According to DFT-HSE06, a (100)-oriented surface of monoclinic Ca3Mg2Al7 (#12) (4.6 Å thick film) (remark: doubtful) has a DOS within ~0.2 eV of E_F of 0.413 states/eV per atom.

According to r2SCAN+rVV10, neutral V_{O} (site 2 of 4) in monoclinic ordered Mg0.125Zn0.875O (#12) (48-atom supercell, elemental reference states) has an E_f of 5.1 eV.

According to vdW-DF3-opt2, a (010)-oriented surface of monoclinic AgCdInSe3 (#8) (6.4 Å thick film) (remark: doubtful: it includes the strain energy of another functional's geometry) has a γ_surf of 0.4 J/m^2.

At the DFT-r2SCAN level, a (0001)-oriented slab of Mn2Ga2Si (thickness t ≈ 10 Å (ordered-cell indices)) shows a net magnetization of 0.9 μ_B/atom.

At the DFT-r2SCAN level, Pt2Ag5 (C2/m) shows a heat of formation of 0.0 eV atom⁻¹.

At the SevenNet-0 (machine-learned potential) level, a (100)-oriented surface of orthorhombic Zr2PdSi2 (#71) (7.6 Å thick film) shows a γ_surf of 1.9 J/m^2.

According to DFT-HSE06, neutral V_{Sr} in tetragonal SrCa2Pd2 (#127) (30-atom simulation cell) has a DOS within ~0.4 eV of E_F of 0.398 states/eV per atom.

According to DFT-PBEsol, neutral P_{As} in hexagonal Eu2Ag2PAs (#187) (24-atom supercell, elemental reference states) has an E_f of -0.1 eV.

According to LAK, orthorhombic HfSnGeSiO8 (#44) (remark: doubtful: the cell and its end members may not have kept one structure) has a ΔE_mix vs. Immm HfSn2SiO8 and Immm HfGe2SiO8 of 8.545 meV atom⁻¹.

At the DFT-PBEsol level, a (100)-oriented surface of tetragonal Pd6CuAs (#139) (4.0 Å thick film) shows a γ_surf of 1.5 J/m^2.

At the HSE06+D3 level, trigonal Ca6S2OCl6 (#162) shows an effective mass of electrons of 0.75 m_e.

According to DFT-r2SCAN, neutral V_{O} (4-fold site) in rhombohedral TiBi2FeO6 (#146) (30-atom supercell, elemental reference states) has an E_f of 4.1 eV.

At the DFT-r2SCAN level, the (100) surface of ScPtPdZn (I-4m2) (8.2 Å film) shows a workfunction of 4.1 eV.

According to r2SCAN+D3(BJ)-ATM, a (010)-oriented surface of monoclinic RbLiCdS2 (#12) (4.2 Å thick film) has a valence band maximum below the vacuum level of 5.0 eV.

At the DFT-r2SCAN level, a (110)-oriented slab of Zr2Al3 (roughly 9 Å in thickness, a {210} face of the cubic parent, outermost aluminum substituted with zinc) shows a DOS within ~0.2 eV of E_F of 0.710 states/eV per atom.

According to SG4, Ga_{Bi} (site 1 of 2) in rhombohedral BaBiO3 (sublattice concentration 1/6) (remark: doubtful: it includes the strain energy of another functional's geometry) has a substitution energy E_sub of -1.1 eV.